{"formula": "NaAlAsH", "sg": "P63mc", "case": "P = 3 GPa", "xc": "PBE0", "min. optical phonon freq. at Γ (imag. as negative) [cm^-1]": 69.00}
{"formula": "Pb2CaSbBr2Cl", "sg": "P4/mmm", "xc": "DFT-HSE06", "density of states N(E) averaged over approximately EF ± 0.2 eV [states/eV per atom]": 0.079}
{"formula": "V2Ni", "sg": "Fmmm", "case": "-1% biaxial strain in the (010) plane", "xc": "DFT-r2SCAN", "V/N [A^3/atom]": 12.0}
{"formula": "MgZn4S3Se2", "sg": "R3m", "xc": "PBEsol+D3(BJ)", "V/N [A^3/atom]": 21.1}
{"formula": "Cu3Au-type MnNi3", "observed": "saturation moment per atom = 1.1 μB (Cu3Au(L1_2) type, ordered, extrapolated to 0 K, highest reported value)", "xc": "HISS", "remark": "doubtful: the run may have ended in a false, metastable or unconverged electronic or spin state", "net magnetic moment μ [μB/atom]": 1.48}
{"formula": "Ag2Se", "sg": "Cmcm", "case": "constrained to the Ag2S lattice", "observed": "unstrained Ag2Se (P212121): band gap = 0.08 eV (293 K)", "xc": "DFT-HSE06", "remark": "doubtful: it relaxed to a cell whose proportions differ from the given one's by over 8%", "calculated band gap Eg [eV]": 1.58}
{"formula": "ScInN2", "sg": "C2/m", "xc": "DFT-r2SCAN", "shortest bond length from N to its first coordination sphere [Å]": 2.247, "longest N bond length in the first coordination shell [Å]": 2.347}
{"formula": "MgGa2PbN4", "sg": "Pmm2", "xc": "HSE12", "calculated band gap Eg [eV]": 1.40}